formula  space group  system  theory  remark  surface energy γ [J/m^2]
La2IrO6  P2_12_12_1  (111) slab  r2SCAN meta-GGA  perhaps lowered by a distortion  0.91
BaPb2O2Te  P2_1/m  (101) slab  r2SCAN+rVV10  -  0.38
AgAu7  Fm-3m  (110) slab  r2SCAN+rVV10  -  1.39
BaSr2In6O12  P-6  (10-11) slab  r2SCAN meta-GGA  -  1.30
HfW2  I4/mmm  (110) slab  r2SCAN meta-GGA  -  2.60
SrAu2Ga2  P4/nmm  (103) slab  r2SCAN meta-GGA  -  0.81
Ti2Ta2C3  C2/m  (101) slab  r2SCAN meta-GGA  -  2.18
Ca3CuAg  Pmc2_1  (100) slab  r2SCAN+rVV10  -  0.76
MgZnS2  Pna21  (010) surface  r2SCAN meta-GGA  -  0.56
lithium magnesium germanate  Pc  (032) slab  r2SCAN meta-GGA  may be polar  1.12
double perovskite barium magnesium tungstate  -  (111) slab  r2SCAN+rVV10  -  1.46
rubidium diselenite  P1  (11-1) slab  r2SCAN meta-GGA  -  0.17
Hg27SeS26  F-43m  (110) slab  r2SCAN meta-GGA  -  0.23
aluminium monoxycarbide  R-3m  (01-15) slab  r2SCAN meta-GGA  -  1.75
Y2NiAlGe5  Amm2  (110) slab, no spin  r2SCAN meta-GGA  -  1.12
Lu8Y7GaO24  P-3m1  (0001) slab  r2SCAN meta-GGA  -  1.34
AgZn2O(BO3)  P2_1/c  (11-2) slab  r2SCAN meta-GGA  -  0.65
CsSrH3  Pm-3m  (310) slab  r2SCAN meta-GGA  -  0.38
Na2MgCrF7  Imma  (110) slab  r2SCAN+U  -  0.75
Rb3Mg2Br7  I4/mmm  (110) slab  r2SCAN+rVV10  -  0.30
Ti4ZnGe7  I-4m2  (001) slab  DFT-LDA  -  1.49
Ag4TeS5  I4/m  (301) surface  r2SCAN meta-GGA  -  0.38
Nb2Co3Ge  P6_3/mmc  (11-23) slab  r2SCAN meta-GGA  -  2.55
BaAgIn4  Cmcm  (041) surface  r2SCAN meta-GGA  perhaps lowered by a distortion  0.59
Hf2V3Co  R-3m  (02-21) slab, no spin  r2SCAN meta-GGA  -  2.64
Ga24GeSi5O48  P2/m  (101) surface  r2SCAN meta-GGA  -  0.96
half-Heusler LiMgSb  F-43m  (110) slab  r2SCAN meta-GGA  -  0.15
orthorhombic Ni4Nb2O9  Pbcn  (100) slab  r2SCAN meta-GGA  -  1.16
Ca2Al7  R-3m  (10-14) slab  r2SCAN meta-GGA  -  0.91
TmFe2B2  I4/mmm  (105) surface  r2SCAN meta-GGA  -  2.46
CaIrAl4Si2  P4/mmm  (001) slab  r2SCAN meta-GGA  -  0.99
Ba3Zr2S7  I4/mmm  (101) surface  r2SCAN meta-GGA  -  0.52